{"compound": "Ca6SiGeO2", "space_group": "Imm2", "method": "DFT-PBEsol", "excess enthalpy over a mechanical mixture of Imma Ca₃GeO and Imma Ca₃SiO [meV atom⁻¹]": 0.104}